Simulation summary

Within binary-encounter-Bethe (BEB) theory on G0W0 levels//ωB97X-D3(BJ), gaseous GaF3 (name: gallium trifluoride) (remark: not checked against measurements) is found to have an electron energy at the ionization cross section maximum of 122 eV.

Within r2SCAN-D4//ωB97X-D3(BJ), the reactant complex of the gas-phase protolysis In(NH2)2Cl + NH3 → In(NH2)3 + HCl (singlet) (remark: not checked against measurements) is found to have a 298 K enthalpy referenced to the isolated reactants of -88.7 kJ mol⁻¹.

The band of the Hf-O stretch of O bonded to Hf and La (mixed with the motion of the slab's own bonds; one mode per cell) at the reacting site after the step La-O-H* + Hf(NMe2)4 → La-O-Hf(NMe2)3* + HNMe2 (earlier: LaCp3 binds at O-H and loses Cp as CpH, then H2O replaces the grafted group's Cp with OH, releasing CpH (twice)) on hydroxylated (101) face of α-cristobalite SiO2 with 4.9 OH nm⁻² present as single silanols (1.6 nm² cell) was studied in r2SCAN+rVV10 (remark: other bonds also changed, which the equation doesn't show; the product may have lower forms), where its mean length of the bonds involved in the stretch equals 1.887 Å and its longitudinal interatomic force constant (Cartesian IFC) of the bond equals 26.9 eV/Å².

A substitutional W impurity at the In site (W_In) in monoclinic IGZO (space group P2/m, #10) (Ga and Zn ordered in rows, charge +2, spin 1/2, on the In site with 6 O at a mean 2.19 Å, about Ci symmetry, nucleus: O with 1 Ga at 2.03 Å, 1 W at 2.04 Å and 2 In at 2.29 to 2.30 Å, 2.04 Å from the atom with the most spin, mean of 2 alike) was studied in HSE06 hybrid DFT (remark: sensitive to the k-mesh), where its ¹⁷O principal hyperfine coupling constant (smallest in magnitude) equals 2.31 MHz, its principal component of A(¹⁷O) with the second-largest magnitude equals 2.82 MHz, its ¹⁷O A-tensor eigenvalue of largest magnitude equals -9.52 MHz and its core correction A1c to the ¹⁷O Fermi-contact hyperfine coupling equals 0.90 MHz.

Within HISS, the S-vacancy pair (S_O–V_O) in monoclinic hafnium oxide (on the O site with 3 Hf neighbours at a mean 2.08 Å and the O site with 3 Hf neighbours at a mean 2.08 Å, net spin 1 μB at charge +1 and 0 μB at charge 0, in a metastable form at charge 0) (remark: the host also self-traps holes; such values missed their lab check) is found to have an Eem for hole capture at q = 0 (vertical, if radiative) of 4.12 eV and a vertical optical transition energy for hole ionization at q = +1 of 6.06 eV.

Within LAK on r2SCAN geometries, a Ga atom (bonded to 4 O; 3.33 Å from the defect) at an O vacancy (charge +2; the missing O was bonded to 1 Ga and 2 Zn; nearest metals Zn at 1.7 Å, Ga at 2.6 Å, Zn at 3.1 Å, Zn at 3.2 Å and Ga at 3.3 Å) in amorphous Ga-Zn oxide (Ga:Zn = 1:2) (remark: such values missed their lab check; a learned potential made the glass) is found to have a C_Q(⁷¹Ga) of 18.3 MHz.

Within r2SCAN meta-GGA, an O atom (bonded to 3 Zn; to 4 Zn without the defect; 3.21 Å from the defect) at an O vacancy (charge +2; the missing O was bonded to 2 Ga and 1 Zn; nearest metals Zn at 2.3 Å, Ga at 2.9 Å, Ga at 2.9 Å, Zn at 3.0 Å and Zn at 3.2 Å) in amorphous Ga-Zn oxide (Ga:Zn = 1:5) (remark: such values missed their lab check; a learned potential made the glass; includes a lasting rearrangement of the glass) is found to have a ¹⁷O quadrupolar coupling constant C_Q of 4.03 MHz and an EFG asymmetry parameter η of 0.36.

Within optB86b-vdW, a bilayer of α-In2Se3-type In2S3, top layer fourfold side down and bottom layer fourfold side up, sliding from AcBbA BcCaB to AcBbA CaAbC stacking (sites lettered from the bottom, anions in capitals) (remark: not checked against measurements; a layer's own planes slip at some shifts, so it may keep its form only by symmetry; this method probably binds layers somewhat too strongly) is found to have a binding energy per area between adjacent layers of 18.97 meV Å⁻².

A Zn atom (neighbours O at 1.82, 1.88 and 1.94 Å; nearest metal Ga at 2.72 Å; 3.38 Å from the defect) at an O vacancy (charge +2; the missing O was bonded to 1 In, 1 Ga and 2 Zn; nearest metals Ga at 2.5 Å, In at 2.6 Å, Zn at 2.6 Å, Zn at 3.4 Å and Ga at 3.5 Å) in a-InGaZnO (In:Ga:Zn = 1:2:1) was studied in r2SCAN meta-GGA (remark: such values missed their lab check; a learned potential made the glass), where its nuclear quadrupole coupling constant C_Q of ⁶⁷Zn equals 50.9 MHz and its EFG asymmetry parameter η equals 0.67.

A substitutional Re impurity at the Si site (Re_Si) in 3C-silicon carbide (space group F-43m, #216) (charge +1, 2 unpaired electrons, no free-carrier scattering, 1e20 defects/cm³) was studied in PBEsol (partly with r2SCAN force constants) + T-matrix and Boltzmann transport (remark: the same calculation in r2SCAN missed its lab check on dopants that give free carriers; leaves out scattering by the defect's spin or reorientation), where its LTC at 300 K with the defect modelled solely by its mass difference ΔM equals 165 W/m·K.

RhF6* + B* → RhF5* + BF* on Rh(111) (23.8 B/nm² precoverage) (1.01 nm² cell) was studied in RPBE//rev-vdW-DF2 (remark: the layer has a lower arrangement that the search missed; the barrier may be too high, as the path starts above the reactants' lowest state; the surface itself rearranges; the layer rearranges into a lower form than its reference; only an estimate, as no saddle converged; further bonds break past the saddle), where its ΔΔE_TS (covered − clean, each vs. gas phase) equals -2.79 eV.

hydrolytic cleavage of the germanium–silicon bond of the SiGe model compound GeH(SiH3)2-SiH3 facilitated by aqueous H3PO4 (3 further explicit waters, etchant at 1 mol/L, direct path with no adduct) was studied in ωB97M-V/SMD//B3LYP-D4 (remark: this method missed its lab check), where its ΔG(separated reactants → reactant complex) at 25 °C equals 33.1 kJ mol⁻¹ and its ΔG of the product complex vs. separated reactants (25 °C) equals 38.4 kJ mol⁻¹.

Within r2SCAN meta-GGA, wurtzite-structure GaN containing 12.5 at.% magnesium and 12.5 at.% tin relative to total cations (stress-free, one quasi-random Ga36Mg6Sn6N48 cell, uniform polarization reversal through the layered hexagonal structure) (remark: the same calculation in r2SCAN+rVV10 missed its lab check; real films switch at far lower fields) is found to have an ideal coercive field from the steepest point of the switching energy profile, forward of 33.2 MV/cm and a backward intrinsic coercive field (maximum-slope estimate from the switching path) of 33.2 MV/cm.

The F-Ti pair (F_O–Ti_Hf) in HZO (space group Pc, #7) (polar orthorhombic phase, Hf and Zr in alternate (001) planes, charge 0, spin 1/2, on the O site with 2 Hf and 1 Zr at a mean 2.11 Å, about C1 symmetry) was studied in DD-PBE0 on HSE06 geometries, where its combined contribution of all fluorine atoms to the net spin magnetisation equals 0.01 electrons, its combined contribution of all hafnium atoms to the net spin magnetisation equals 0.00 electrons, its combined contribution of all oxygen atoms to the net spin magnetisation equals 0.07 electrons, its combined contribution of all titanium atoms to the net spin magnetisation equals 0.90 electrons and its combined contribution of all zirconium atoms to the net spin magnetisation equals 0.01 electrons.

Within r2SCAN+rVV10, a surface Co atom (bonded to 9 Co, and to O of the adsorbate; 0.1 Å above the adsorbate-free surface's top heavy atom; one of 3 alike) beside the adsorbed product of the step MoO2Cl2 → MoO2Cl* + Cl* on bare Co(0001) (coverage 1.19 per nm²) (remark: the product may have lower forms) is found to have a smallest bonded Co–Co distance of 2.45 Å, a max. Co-Co bond distance of 2.51 Å and a d(Co–O_ads) of 2.10 Å.

A substitutional Br impurity at the O site (Br_O) in ferroelectric lithium tantalate (space group R3c, #161) was studied in DD-RSH-CAM (remark: an unsure finite-size correction; this method missed its lab check), where its ε(5+/3+) − Ev equals 2.05 eV and its Ec − ε(5+/3+) equals 4.49 eV.

Within RPBE, Cr segregant at the Ti-terminated Mo(110)/TiN(111) coincidence interface (one solute atom per 0.98 nm², matched at 14:13 surface cells, rotated by 0.8°, TiN strained by 0.2% and -2.7%) (remark: the same calculation in r2SCAN missed its lab check; an idealized interface, with no sites tried inside the TiN) is found to have a Δ(2γ_int) per solute atom in the Rice-Wang model, solute on the TiN fracture surface (negative = embrittling) of 0.47 eV.

Within HSE06 hybrid DFT, Al on Ga's site next to Cd on Ga's site in wurtzite GaN (space group P63mc) (charge 0, spin 1/2, about Cs symmetry, nucleus: Al with 4 N at 1.85 to 1.91 Å, part of the defect, 3.38 Å from the atom with the most spin) is found to have a ²⁷Al CQ of -2.94 MHz, an EFG asymmetry parameter η of 0.43 and a Voronoi atomic spin population ρ of -0.001 electrons.

The Al-Al pair (Al_Si–Al_Si) in sinoite (disilicon dinitride oxide) (in its lowest form at each charge) was studied in HSE06 hybrid DFT (remark: the supercell may bias an open shell's anisotropy; not checked against measurements), where its lowest diagonal component of the elastic dipole tensor in its principal axes, for charge state -1 and a Fermi level at the valence band edge (positive if it swells the crystal) equals 8.3 eV, its second-largest principal value of the elastic dipole tensor Pij at q = -1 with the Fermi level at the valence band edge (positive sign for expansion) equals 14.9 eV and its largest principal value of the elastic dipole tensor in charge state -1 with the Fermi level at the VBM (positive for lattice expansion) equals 18.0 eV.

Within rev-vdW-DF2, the reaction Al(C2H5)2I* → Al(C2H5)2* + I* on Al/Cu-terminated η2-CuAl(001) (axes b < c < a) (remark: this method missed its lab check; the saddle has no imaginary mode on a rigid slab) is found to have a forward barrier Ea,fwd, referenced to the adsorbed reactant of 0.39 eV and an ETS relative to the gas-phase reactant of -1.51 eV.

The etch step (*Si)2(*SiH)Si• + CH3Cl(g) → (*Si)2(*SiH)SiCl + CH3(g) (the dangling bond taking Cl from CH3Cl) on (2×1)-reconstructed Si(100) surface with each dimer atom capped by a single H (1.18 nm² cell) was studied in HSE06-D3(BJ)//r2SCAN+rVV10 with a ωB97M-V cluster correction (remark: r2SCAN+rVV10 missed its lab check on barriers; semilocal DFT tends to lower or remove radicals' barriers), where its activation energy from the adsorbed state equals 0.61 eV, its transition-state energy relative to the separated reactants equals 0.35 eV, its Ea,rev (from adsorbed products) equals 0.97 eV and its overall energy barrier (largest increase from any state to a subsequent one, including desorption) equals 0.61 eV.

Vacancy-assisted La migration in tetragonal iridium oxide (space group P42/mnm, #136) (on Ir's site, paired with a vacancy of Ir) was studied in optB86b-vdW on r2SCAN geometries (remark: not checked against measurements; a structure wasn't relaxed in its final electronic state; activation energies built on it missed their lab check), where its migration barrier Em (∥ [001]) equals 4.54 eV, its upper bound on the 3D migration barrier equals 4.72 eV and its peak energy of the highest impurity–vacancy exchange step, measured from the most strongly bound impurity–vacancy pair equals 2.35 eV.

the bimolecular gas-phase exchange Hf(CH3)2F2 + Al(CH3)3 → Hf(CH3)3F + Al(CH3)2F was studied in PBE0-D3(BJ)//ωB97X-D3(BJ) (remark: not checked against measurements), where its 298 K reaction enthalpy equals 35.6 kJ mol⁻¹.

An In atom (bonded to 5 O; to 6 O without the defect; 2.65 Å from the defect) at an O vacancy (charge 0; the missing O was bonded to 4 In; nearest metals In at 1.9 Å, In at 2.3 Å, In at 2.5 Å, In at 2.7 Å and Zn at 3.1 Å) in amorphous In-Zn oxide (In:Zn = 5:1) was studied in r2SCAN meta-GGA (remark: not checked against measurements; a learned potential made the glass; it may ionize in a larger cell; with the core hole its sign may differ), where its initial-state In 1s core-level binding energy shift relative to the In average in the defect-free film equals 0.65 eV and its In 1s binding energy shift without final-state effects, relative to the same atom in the absence of the defect equals 0.49 eV.